With r2SCAN+D3(BJ), we obtain for 4H-SnS2 [P63mc] (at 4 GPa) a photon energy at which the absorption coefficient reaches 10 μm⁻¹ of 2.555 eV, a reflectance R at λ = 589 nm of 28.15 %, a refractive index at 589 nm of 3.260, an extinction coefficient k at 589 nm of 0.044, a refractive index at 193 nm of 2.569 and an extinction coefficient k at 193 nm of 2.564. Experimentally, SnS2 (P-3m1) at ambient pressure has a refractive index of 2.85 (at 589 nm, middle principal value).